Simulation summary

## Hf1 N2 Zr1 (space group R-3m, #166)
r2SCAN results
volume per atom: 11.8 Å³ per atom

## Hf2 O13 Si2 Ta2 (space group C2, #5)
PBE results
enthalpy of formation: -2.94 eV/atom

## Au2 Br1 I1 (space group R3, #146)
rev-vdW-DF2 results
enthalpy of formation: 0.01 eV/atom

## Hf1 S3 Sn1 (space group Pnma, #62)
HSE06 results
calculated smallest valence-to-conduction band separation at the same k-point: 1.67 eV

## Ca7 Ge1 (space group Fm-3m, #225)
r2SCAN results
volume per atom: 36.7 Å³ per atom

## Cs3LuO3 (space group C2/m)
r2SCAN+rVV10 results
enthalpy of formation: -2.19 eV/atom

## Co2 Ga2 S5 (space group C2, #5)
a study of an altermagnet's splitting in HSE06 (with r2SCAN's k-mesh correction) results
average altermagnetic spin splitting (HSE06): 0.090 eV

## As2 Ba1 Be1 Li2 (space group I4/mmm, #139), NM calculation
r2SCAN results
mass per unit volume: 3.69 g/cm^3
cohesive energy Ec: 3.26 eV/atom